amorphous InGaZnO4 of low density (4.75 g/cm³), O atom (bonded to 1 In, 1 Ga and 1 Zn; 2.83 Å from the defect) at interstitial H (charge -1; as H on metal; nearest metals In at 1.7 Å, In at 3.0 Å, Ga at 3.2 Å, In at 3.3 Å and Zn at 3.6 Å)
functional: HSE06 on r²SCAN geometries
remark: such values missed their lab check; a learned potential made the glass; usually not the lowest form at this charge
¹⁷O quadrupole coupling C_Q (eQV_zz/h): 6.11 MHz